{"compound": "BaAuIn3", "space_group": "I4mm, no. 107", "system": "+1% (110) biaxial strain", "method": "PET-MAD-S 1.6 (machine-learned potential)", "remark": "without LO-TO splitting", "highest zone-center phonon frequency [cm⁻¹]": 148}
{"compound": "BaPb2", "space_group": "P-3m1, no. 164", "method": "MACE-MPA-0 (machine-learned potential)", "remark": "without LO-TO splitting", "highest zone-center phonon frequency [cm⁻¹]": 103}
{"compound": "Al6PAs2Sb3", "space_group": "P3m1", "method": "r2SCAN", "remark": "without LO-TO splitting", "highest zone-center phonon frequency [cm⁻¹]": 426}
{"compound": "Pt3Ni2Au", "space_group": "P4/mmm, no. 123", "system": "at 2.5 gigapascals", "method": "HSE06", "remark": "doubtful; without LO-TO splitting", "highest zone-center phonon frequency [cm⁻¹]": 255}